SevenNet-0 (machine-learned potential) predicts that ordered Ge$_{0.375}$Si$_{0.625}$ (Amm2, #38) (biaxially strained by +2% in the (100) plane) has a volume of 22.0 Å³ per atom.
PBE gives ScLu$_{2}$AlO$_{6}$ (P$\bar{6}$m2, #187) a density of 6.867 g/cm³, a mean distance to the nearest neighbour of 2.017 Å, a lattice constant a of 3.482 Å, a lattice constant c of 11.93 Å and a mean distance from the Lu site to its 6 nearest neighbours of 2.257 Å.
PBEsol gives ordered Zr$_{0.5}$Ti$_{0.5}$Se$_{2}$ (P$\bar{4}$m2, #115) a formation energy of -0.93 eV per atom.
r2SCAN predicts that ZrSi$_{3}$O$_{8}$ (C2/m, #12) has a computed band gap of 3.63 eV.
PBE+U predicts that chalcopyrite MgGeP$_{2}$ has a volume of 22.7 Å³ per atom.
MACE-MPA-0 (machine-learned potential) gives ordered Al$_{0.8}$In$_{0.2}$N (R$\bar{3}$m, #166) (remark: without LO-TO splitting) a highest zone-center phonon frequency of 754 cm⁻¹.
r2SCAN+rVV10 gives ordered Hf$_{0.5}$Ti$_{0.5}$N (P4/mmm, #123) a formation energy of -2.04 eV per atom.
PET-OMAD-S (machine-learned potential) gives InGaZnO$_{4}$ (R3m, #160) (uniaxial strain ∥ [0001]: -1.5%) an energy relative to the unstrained cell of 1.429 meV/atom and a uniaxial stress, positive in tension of -2.602 GPa.
LDA gives Ga$_{2}$AlAs$_{3}$ (I$\bar{4}$m2, #119) a computed smallest direct gap of 0.680 eV.
PET-OMAD-S+D3(BJ) (machine-learned potential) gives MgZnO2 (P3m1) (-1% uniaxial strain along [0001]) a volume of 11.6 Å³ per atom.
SCAN predicts that HfZrO4 (Cmmm) (remark: doubtful: it includes the strain energy of another functional's geometry) has an energy relative to the Pban structure of 19.40 meV/atom.
RPBE predicts that LiGaS$_{2}$ (P3m1, #156) (remark: doubtful: it includes the strain energy of another functional's geometry) has a formation energy of -0.67 eV per atom.
PET-OMAD-S (machine-learned potential) predicts that Ge$_{3}$Sb$_{4}$ (P6$_{3}$/m, #176) has a shear modulus (Hill average) of 9.96 GPa, a Young's modulus (Hill average) of 26.82 GPa, an elastic constant C11 of 36.75 GPa, an elastic constant C12 of 20.89 GPa, an elastic constant C13 of 25.82 GPa and an elastic constant C33 of 51.15 GPa.
MACE-MPA-0 (machine-learned potential) gives ordered Cd$_{0.5}$Zn$_{0.5}$S (P3m1, #156) (biaxially strained by +3% in the (10$\bar{1}$0) plane) a volume of 23.9 Å³ per atom.
PBEsol gives CuAu-ordered In$_{0.5}$Ga$_{0.5}$P a density of 4.532 g/cm³, a mean distance to the nearest neighbour of 2.415 Å, a lattice constant a of 3.987 Å, a lattice constant c of 5.683 Å and a mean distance from the P site to its 4 nearest neighbours of 2.450 Å.
optB88-vdW gives GaAl$_{2}$P$_{3}$ (Imm2, #44) (lattice parameters set to GaAl$_{2}$As$_{3}$ values) a computed band gap of 1.50 eV.
rev-vdW-DF2 gives ordered GeS0.25Se0.25Te0.5 (#6) (strained +2.25% in shear between [100] and [010]) (remark: doubtful: the gap is so narrow that the bands may be inverted) a hole mass (harmonic mean over directions) of 0.196 m_e.
SevenNet-l3i5 (machine-learned potential) gives SnSi5 (P3m1) a formation energy of 0.12 eV per atom.
PBEsol predicts that orthorhombic Ba2SiO4 (Pnma) (at 6 GPa) has a hole mass (harmonic mean over directions) of 1.736 m_e.
PBE0 predicts that the potassium copper titanium nitride KCuTiN2 (P-4m2, no. 115) (+1% biaxial (001) strain at constant perpendicular cell length) has a computed band gap of 2.69 eV.
vdW-DF-cx gives B$_{4}$N$_{3}$As (Amm2, #38) (remark: doubtful: it includes the strain energy of another functional's geometry) a formation energy of -0.43 eV per atom.
EAM (force field) predicts that L12 Ni$_{3}$Fe (Pm$\bar{3}$m, #221) (biaxially strained by +3% in the (001) plane) has an energy relative to the unstrained cell of 14.73 meV/atom and a mean in-plane stress, positive in tension of 6.090 GPa.
LDA predicts that Rb$_{2}$Te (P6$_{3}$/mmc, #194) (under 4.5 GPa) has a volume of 32.2 Å³ per atom.
PET-OMAD-S (machine-learned potential) predicts that ScBN$_{2}$ (Pna2$_{1}$, #33) has a bulk modulus of 200 GPa.
r2SCAN gives Co$_{3}$Ni$_{4}$Ge$_{4}$ (P3m1, #156) (remark: doubtful: it includes the strain energy of another functional's geometry) a formation energy of -0.07 eV per atom.
rev-vdW-DF2 gives V4AlC3 (P63/mmc) (on the lattice of Nb4AlC3) a density of states within about 0.4 eV of the Fermi level of 0.783 states/eV per atom.
r2SCAN predicts that CuBiO2 (P4mm) (remark: doubtful: it includes the strain energy of another functional's geometry) has a formation energy of -0.81 eV per atom.
PBE gives Cu3Au-type PtNi$_{3}$ a net magnetic moment of 0.61 μB per atom. When it is measured, the saturation moment per atom is 0.38 μB (Cu3Au type (L1_2), ordered, annealed, ordered; extrapolated to 0 K).
GW (G0W0 from PBE) gives RbAuSe (Cmcm) (+3% shear strain between [001] and [010]) a computed smallest direct gap of 3.141 eV.
r2SCAN predicts that Ta$_{2}$S$_{5}$ (I4/mmm, #139) has a volume of 33.9 Å³ per atom.
vdW-DF-C09 gives KBiRu2O6 (Imm2) a computed band gap of 0.00 eV.
PET-OMat-S (machine-learned potential) predicts that Ga$_{2}$AlP$_{2}$Sb (P3m1, #156) has a lowest optical phonon at the zone centre (negative if imaginary) of 53.39 cm⁻¹.